[DFT (LDA)] wurtzite-type GaN with scandium substituted on 33.3% of the cation sites, (0001) film at 0% biaxial strain, one quasi-random Ga32Sc16N48 cell, single domain (remark: not checked against measurements): elastic stiffness constant C11 = 289 GPa, elastic stiffness constant C12 = 148 GPa, elastic stiffness constant C13 = 131 GPa, elastic stiffness constant C33 = 232 GPa, elastic stiffness constant C44 = 76 GPa
[DFT-PBEsol] polar orthorhombic (Pca21) ZrO2 with Sc on 12.5% of the cation sites and F on 6.25% of the anion sites, stress-free, one quasi-random Zr28Sc4O60F4 cell, single domain, axis 1 the long one and 3 along the polarization as counted from fluorite (remark: not checked against measurements): elastic stiffness constant C11 = 351 GPa, elastic stiffness constant C22 = 358 GPa, elastic stiffness constant C33 = 356 GPa, elastic stiffness constant C23 = 122 GPa, elastic stiffness constant C13 = 104 GPa, elastic stiffness constant C12 = 137 GPa
[DFT-PBEsol] polar orthorhombic Hf0.5Zr0.5O2 (space group Pca2_1) with 6.25% of the cations replaced by Y and 6.25% by Ta, (001) film at +2% biaxial strain, one quasi-random Hf14Zr14Y2Ta2O64 cell, single domain, axis 1 the long one and 3 along the polarization as counted from fluorite (remark: not checked against measurements): elastic stiffness constant C11 = 234 GPa, elastic stiffness constant C22 = 349 GPa, elastic stiffness constant C33 = 335 GPa, elastic stiffness constant C23 = 105 GPa, elastic stiffness constant C13 = 68 GPa, elastic stiffness constant C12 = 72 GPa
[DFT (LDA)] strontium-doped ZrO2 in the polar Pca2_1 phase, Sr on 3.12% of cation sites with compensating V_O on 1.56% of O sites, (001) film at 0% biaxial strain, one quasi-random Zr31SrO63 cell, single domain, axis 1 the long one and 3 along the polarization as counted from fluorite (remark: not checked against measurements): elastic stiffness constant C11 = 382 GPa, elastic stiffness constant C22 = 369 GPa, elastic stiffness constant C33 = 359 GPa, elastic stiffness constant C23 = 125 GPa, elastic stiffness constant C13 = 127 GPa, elastic stiffness constant C12 = 158 GPa
[DFT (LDA)] wurtzite-type AlN with gallium substituted on 16.7% of the cation sites, stress-free, one quasi-random Al40Ga8N48 cell, single domain (remark: not checked against measurements): elastic stiffness constant C11 = 390 GPa, elastic stiffness constant C12 = 142 GPa, elastic stiffness constant C13 = 109 GPa, elastic stiffness constant C33 = 384 GPa, elastic stiffness constant C44 = 111 GPa
[DFT-r2SCAN] scandium-doped ZrO2 in the polar Pca2_1 phase, Sc on 6.25% of cation sites with compensating V_O on 1.56% of O sites, (001) film at 0% biaxial strain, one quasi-random Zr30Sc2O63 cell, single domain, axis 1 the long one and 3 along the polarization as counted from fluorite (remark: not checked against measurements): elastic stiffness constant C11 = 343 GPa, elastic stiffness constant C22 = 378 GPa, elastic stiffness constant C33 = 381 GPa, elastic stiffness constant C23 = 126 GPa, elastic stiffness constant C13 = 103 GPa, elastic stiffness constant C12 = 134 GPa
[r2SCAN+rVV10] polar o-HfO2 with 12.5% of the cations replaced by Ti, (111) film at 0% biaxial strain, one quasi-random Hf28Ti4O64 cell, single domain, axis 1 the long one and 3 along the polarization as counted from fluorite (remark: not checked against measurements): elastic stiffness constant C11 = 335 GPa, elastic stiffness constant C22 = 401 GPa, elastic stiffness constant C33 = 390 GPa, elastic stiffness constant C23 = 120 GPa, elastic stiffness constant C13 = 82 GPa, elastic stiffness constant C12 = 122 GPa
[DFT (LDA)] wurtzite AlN with Zn on 8.33% of the cation sites and Zr on 8.33% of the cation sites, (0001) film at 0% biaxial strain, one quasi-random Al40Zn4Zr4N48 cell, single domain (remark: not checked against measurements): elastic stiffness constant C11 = 351 GPa, elastic stiffness constant C12 = 148 GPa, elastic stiffness constant C13 = 122 GPa, elastic stiffness constant C33 = 310 GPa, elastic stiffness constant C44 = 99 GPa
[r2SCAN+rVV10] polar o-HfO2 with 6.25% of the cations replaced by Ti, (111) film at +1% biaxial strain, one quasi-random Hf30Ti2O64 cell, single domain, axis 1 the long one and 3 along the polarization as counted from fluorite (remark: not checked against measurements): elastic stiffness constant C11 = 308 GPa, elastic stiffness constant C22 = 390 GPa, elastic stiffness constant C33 = 387 GPa, elastic stiffness constant C23 = 113 GPa, elastic stiffness constant C13 = 73 GPa, elastic stiffness constant C12 = 104 GPa
[r2SCAN+rVV10] polar orthorhombic (Pca21) ZrO2 with Y on 3.12% of the cation sites, Ga on 3.12% of the cation sites and compensating vacancies on 1.56% of the O sites, stress-free, one quasi-random Zr30YGaO63 cell, single domain, axis 1 the long one and 3 along the polarization as counted from fluorite (remark: not checked against measurements): elastic stiffness constant C11 = 342 GPa, elastic stiffness constant C22 = 385 GPa, elastic stiffness constant C33 = 381 GPa, elastic stiffness constant C23 = 130 GPa, elastic stiffness constant C13 = 108 GPa, elastic stiffness constant C12 = 144 GPa
[DFT-r2SCAN] wurtzite-type GaN with gadolinium substituted on 33.3% of the cation sites, (0001) film at +2% biaxial strain, one quasi-random Ga32Gd16N48 cell, single domain (remark: not checked against measurements): elastic stiffness constant C11 = 211 GPa, elastic stiffness constant C12 = 107 GPa, elastic stiffness constant C13 = 103 GPa, elastic stiffness constant C33 = 208 GPa, elastic stiffness constant C44 = 67 GPa
[r2SCAN+rVV10] wurtzite AlN with Zn on 16.7% of the cation sites and Si on 16.7% of the cation sites, (0001) film at 0% biaxial strain, one quasi-random Al32Zn8Si8N48 cell, single domain (remark: not checked against measurements): elastic stiffness constant C11 = 386 GPa, elastic stiffness constant C12 = 137 GPa, elastic stiffness constant C13 = 107 GPa, elastic stiffness constant C33 = 389 GPa, elastic stiffness constant C44 = 110 GPa
[DFT (LDA)] O-deficient orthorhombic Pca2_1 ZrO2 with uncompensated vacancies on 1.56% of the O sites, stress-free, Zr32O63 cell, single domain, axis 1 the long one and 3 along the polarization as counted from fluorite (remark: not checked against measurements): elastic stiffness constant C11 = 399 GPa, elastic stiffness constant C22 = 384 GPa, elastic stiffness constant C33 = 351 GPa, elastic stiffness constant C23 = 128 GPa, elastic stiffness constant C13 = 127 GPa, elastic stiffness constant C12 = 167 GPa
[DFT-HSE06] wurtzite-type GaN with scandium substituted on 50% of the cation sites, stress-free, one quasi-random Ga24Sc24N48 cell, single domain (remark: not checked against measurements): elastic stiffness constant C11 = 271 GPa, elastic stiffness constant C12 = 145 GPa, elastic stiffness constant C13 = 128 GPa, elastic stiffness constant C33 = 161 GPa, elastic stiffness constant C44 = 84 GPa
[DFT (LDA)] polar o-ZrO2 with 6.25% of the cations replaced by Ce, stress-free, one quasi-random Zr30Ce2O64 cell, single domain, axis 1 the long one and 3 along the polarization as counted from fluorite (remark: not checked against measurements): elastic stiffness constant C11 = 389 GPa, elastic stiffness constant C22 = 388 GPa, elastic stiffness constant C33 = 369 GPa, elastic stiffness constant C23 = 136 GPa, elastic stiffness constant C13 = 131 GPa, elastic stiffness constant C12 = 165 GPa
[r2SCAN+rVV10] polar orthorhombic (Pca21) ZrO2 with La on 6.25% of the cation sites, Y on 6.25% of the cation sites and compensating vacancies on 3.12% of the O sites, stress-free, one quasi-random Zr28La2Y2O62 cell, single domain, axis 1 the long one and 3 along the polarization as counted from fluorite (remark: not checked against measurements; the polar phase is strongly distorted): elastic stiffness constant C11 = 313 GPa, elastic stiffness constant C22 = 375 GPa, elastic stiffness constant C33 = 375 GPa, elastic stiffness constant C23 = 135 GPa, elastic stiffness constant C13 = 107 GPa, elastic stiffness constant C12 = 140 GPa
[DFT-r2SCAN] wurtzite AlN with 8.33% Zn and 8.33% Zr on the cation sublattice, stress-free, one quasi-random Al40Zn4Zr4N48 cell, single domain (remark: not checked against measurements): elastic stiffness constant C11 = 357 GPa, elastic stiffness constant C12 = 141 GPa, elastic stiffness constant C13 = 113 GPa, elastic stiffness constant C33 = 322 GPa, elastic stiffness constant C44 = 105 GPa
[DFT-PBEsol] O-deficient orthorhombic Pca2_1 ZrO2 with uncompensated vacancies on 4.69% of the O sites, stress-free, Zr32O61 cell, single domain, axis 1 the long one and 3 along the polarization as counted from fluorite (remark: not checked against measurements): elastic stiffness constant C11 = 355 GPa, elastic stiffness constant C22 = 347 GPa, elastic stiffness constant C33 = 302 GPa, elastic stiffness constant C23 = 112 GPa, elastic stiffness constant C13 = 109 GPa, elastic stiffness constant C12 = 148 GPa
[r2SCAN+rVV10] Al,Y-codoped polar orthorhombic (Pca2_1) Hf0.5Zr0.5O2 with Al on 3.12% and Y on 3.12% of the cation sites and compensating vacancies on 1.56% of the O sites, stress-free, one quasi-random Hf15Zr15AlYO63 cell, single domain, axis 1 the long one and 3 along the polarization as counted from fluorite (remark: not checked against measurements): elastic stiffness constant C11 = 350 GPa, elastic stiffness constant C22 = 389 GPa, elastic stiffness constant C33 = 387 GPa, elastic stiffness constant C23 = 129 GPa, elastic stiffness constant C13 = 106 GPa, elastic stiffness constant C12 = 138 GPa
[DFT-r2SCAN] wurtzite AlN with 16.7% Zn and 16.7% Zr on the cation sublattice, stress-free, one quasi-random Al32Zn8Zr8N48 cell, single domain (remark: not checked against measurements): elastic stiffness constant C11 = 313 GPa, elastic stiffness constant C12 = 140 GPa, elastic stiffness constant C13 = 120 GPa, elastic stiffness constant C33 = 266 GPa, elastic stiffness constant C44 = 93 GPa
[DFT-r2SCAN] polar orthorhombic ZrO2 (space group Pca2_1) with 3.12% of the cations replaced by Mg and 3.12% by Mo, stress-free, one quasi-random Zr30MgMoO64 cell, single domain, axis 1 the long one and 3 along the polarization as counted from fluorite (remark: not checked against measurements): elastic stiffness constant C11 = 282 GPa, elastic stiffness constant C22 = 360 GPa, elastic stiffness constant C33 = 360 GPa, elastic stiffness constant C23 = 110 GPa, elastic stiffness constant C13 = 71 GPa, elastic stiffness constant C12 = 100 GPa
[DFT-r2SCAN] wurtzite-type Al0.67Sc0.33N with gallium substituted on 8.33% of the cation sites, (0001) film at +1% biaxial strain, one quasi-random Al28Sc16Ga4N48 cell, single domain (remark: not checked against measurements): elastic stiffness constant C11 = 299 GPa, elastic stiffness constant C12 = 141 GPa, elastic stiffness constant C13 = 128 GPa, elastic stiffness constant C33 = 191 GPa, elastic stiffness constant C44 = 106 GPa
[DFT-HSE06] wurtzite Al0.75Sc0.25N with B on 12.5% of the cation sites, stress-free, one quasi-random Al30Sc12B6N48 cell, single domain (remark: not checked against measurements): elastic stiffness constant C11 = 306 GPa, elastic stiffness constant C12 = 145 GPa, elastic stiffness constant C13 = 128 GPa, elastic stiffness constant C33 = 228 GPa, elastic stiffness constant C44 = 110 GPa
[DFT-PBEsol] wurtzite-type GaN with indium substituted on 8.33% of the cation sites, (0001) film at +1% biaxial strain, one quasi-random Ga44In4N48 cell, single domain (remark: not checked against measurements): elastic stiffness constant C11 = 312 GPa, elastic stiffness constant C12 = 112 GPa, elastic stiffness constant C13 = 89 GPa, elastic stiffness constant C33 = 343 GPa, elastic stiffness constant C44 = 88 GPa
[DFT-r2SCAN] wurtzite GaN with 16.7% Be and 16.7% Si on the cation sublattice, stress-free, one quasi-random Ga32Be8Si8N48 cell, single domain (remark: not checked against measurements): elastic stiffness constant C11 = 366 GPa, elastic stiffness constant C12 = 119 GPa, elastic stiffness constant C13 = 93 GPa, elastic stiffness constant C33 = 408 GPa, elastic stiffness constant C44 = 108 GPa
[r2SCAN+rVV10] polar orthorhombic (Pca2_1) HfO2, Al on 6.25% of cation sites, compensating O vacancies on 1.56% of O sites, uncompensated O vacancies on 3.12% of O sites, stress-free, one quasi-random Hf30Al2O61 cell, single domain, axis 1 the long one and 3 along the polarization as counted from fluorite (remark: not checked against measurements): elastic stiffness constant C11 = 377 GPa, elastic stiffness constant C22 = 393 GPa, elastic stiffness constant C33 = 393 GPa, elastic stiffness constant C23 = 136 GPa, elastic stiffness constant C13 = 119 GPa, elastic stiffness constant C12 = 150 GPa
[DFT-PBEsol] polar o-HfO2 with 12.5% of the cations replaced by Te, stress-free, one quasi-random Hf28Te4O64 cell, single domain, axis 1 the long one and 3 along the polarization as counted from fluorite (remark: not checked against measurements): elastic stiffness constant C11 = 354 GPa, elastic stiffness constant C22 = 353 GPa, elastic stiffness constant C33 = 355 GPa, elastic stiffness constant C23 = 124 GPa, elastic stiffness constant C13 = 115 GPa, elastic stiffness constant C12 = 150 GPa
[DFT-r2SCAN] wurtzite Ga0.75Sc0.25N with In on 4.17% of the cation sites, stress-free, one quasi-random Ga34Sc12In2N48 cell, single domain (remark: not checked against measurements): elastic stiffness constant C11 = 293 GPa, elastic stiffness constant C12 = 136 GPa, elastic stiffness constant C13 = 116 GPa, elastic stiffness constant C33 = 264 GPa, elastic stiffness constant C44 = 79 GPa
[r2SCAN+rVV10] lanthanum-doped Hf0.75Zr0.25O2 in the polar Pca2_1 phase, La on 12.5% of cation sites with compensating V_O on 3.12% of O sites, stress-free, one quasi-random Hf21Zr7La4O62 cell, single domain, axis 1 the long one and 3 along the polarization as counted from fluorite (remark: not checked against measurements): elastic stiffness constant C11 = 313 GPa, elastic stiffness constant C22 = 354 GPa, elastic stiffness constant C33 = 346 GPa, elastic stiffness constant C23 = 137 GPa, elastic stiffness constant C13 = 140 GPa, elastic stiffness constant C12 = 129 GPa
[DFT-PBEsol] scandium-doped Hf0.5Zr0.5O2 in the polar Pca2_1 phase, Sc on 18.8% of cation sites with compensating V_O on 4.69% of O sites, stress-free, one quasi-random Hf13Zr13Sc6O61 cell, single domain, axis 1 the long one and 3 along the polarization as counted from fluorite (remark: not checked against measurements; the polar phase is strongly distorted; a more distorted form of the stress-free polar phase is lower): elastic stiffness constant C11 = 323 GPa, elastic stiffness constant C22 = 389 GPa, elastic stiffness constant C33 = 398 GPa, elastic stiffness constant C23 = 130 GPa, elastic stiffness constant C13 = 104 GPa, elastic stiffness constant C12 = 131 GPa
[DFT-PBEsol] wurtzite ZnO with Na on 8.33% of the cation sites and Y on 8.33% of the cation sites, stress-free, one quasi-random Zn40Na4Y4O48 cell, single domain (remark: not checked against measurements): elastic stiffness constant C11 = 171 GPa, elastic stiffness constant C12 = 108 GPa, elastic stiffness constant C13 = 96 GPa, elastic stiffness constant C33 = 155 GPa, elastic stiffness constant C44 = 32 GPa
[DFT-PBEsol] wurtzite AlN with Sc on 27.1% of the cation sites, stress-free, one quasi-random Al35Sc13N48 cell, single domain: elastic stiffness constant C11 = 308 GPa, elastic stiffness constant C12 = 145 GPa, elastic stiffness constant C13 = 130 GPa, elastic stiffness constant C33 = 218 GPa, elastic stiffness constant C44 = 97 GPa